DFT results

Zn2Ag2LaNa in Cm, No. 8, [010] axis strained uniaxially by +0.8% by PBE → DOS within ~0.2 eV of EF 0.607 states/eV per atom, energy relative to the unstrained structure 0.273 meV per atom, stress along the uniaxial loading direction (positive for tension) 0.549 GPa